Calculated properties

non-crystalline In-Ga oxide of metal composition In:Ga = 1:5, O atom (bonded to 3 Ga at 1.85 to 2.02 Å), pristine structure from quench run 8 by r2SCAN (remark: such values missed their lab check; a learned potential made the glass) => ¹⁷O quadrupolar coupling constant C_Q 6.90 MHz, quadrupole asymmetry parameter η 0.30
amorphous In-Zn oxide (In:Zn = 1:2), O atom (bonded to 2 In and 2 Zn; 2.91 Å from the defect) at interstitial H (charge -1; as a hydroxyl; nearest metals Zn at 2.2 Å, Zn at 2.2 Å, Zn at 2.6 Å, In at 2.7 Å and In at 2.9 Å) by LAK on r²SCAN geometries (remark: such values missed their lab check; a learned potential made the glass; it may ionize in a larger cell; metals trap two of the electrons, and in HSE06 such forms are almost never as stable as charge +1) => ¹⁷O quadrupolar coupling constant C_Q -1.77 MHz